First-principles data

## ZrSiO$_4$ (#141), oxygen-site nitrogen
PBE0 results
metastable transition level above valence band (+3/+2): 1.13 eV

## PtTl$_2$Cl$_6$ (#225), (111)-oriented surface, outermost layer TlCl$_3$, subsurface Pt, from the bulk band edges
hybrid DFT (HSE06) results
ionization potential: 7.54 eV